Computed values

Formula, Space group, System, Functional, Result
orthorhombic Mn-Ga-Al compound Mn2GaAl, "Pmmm, No. 47", alternating spin-up and spin-down (001) planes, DFT (r2SCAN), average DOS within approximately ±0.4 eV of the Fermi level 0.661 states/eV per atom; highest spin moment of any atom 3.108 μB
hexagonal La-Pb compound La5Pb3, "P6_3/mcm, No. 193", -, PBE+D3(BJ), average DOS within approximately ±0.4 eV of the Fermi level 1.054 states/eV per atom